Calculated properties

| Compound | Case | Method | Remark | Result |
|---|---|---|---|---|
| Ni-site Mo at the [1-10] symmetric tilt Σ3 (112) grain boundary in CsCl-type NiAl | one solute atom per 0.80 nm² | DFT-r2SCAN | not checked against measurements | energy to transfer the solute from a substitutional site in bulk NiAl to the free-surface site where cleavage leaves it 0.15 eV |
| Mn substituting for Ni at the coincidence interface of NiAl(110) with two sheets of graphene | one solute atom per 1.04 nm², matched at 9:20 surface cells, rotated by 30°, graphene strained by 0.8% and -1.2% | r2SCAN+rVV10 | not checked against measurements; an idealized interface, with no sites tried inside the graphene | bulk-to-free-surface segregation energy of a substitutional solute, bulk NiAl to NiAl fracture surface (negative ⇒ segregation favoured) -0.64 eV |